Formula, Space group, Method, Result, lab value
ordered Na0.25Li0.5K0.25I, "I-42m, #121", PBEsol, bulk modulus 12 GPa, -
Rb2ZnGeTe4, I-42m, OFR2, calculated smallest direct gap 0.912 eV, -
TaCo2Ni, "P4/mmm, #123", HSE06, density of states within about 0.2 eV of the Fermi level 0.191 states/eV per atom; spin polarisation near the Fermi level -48.24 %; largest spin moment on one atom 1.129 μB, -
α-zirconium monosilicide, "Pnma, #62", PBEsol, energy of formation -1.0 eV/atom, "formation enthalpy -37 kcal/mol, or -0.802 eV/atom (FeB type, 298 K)"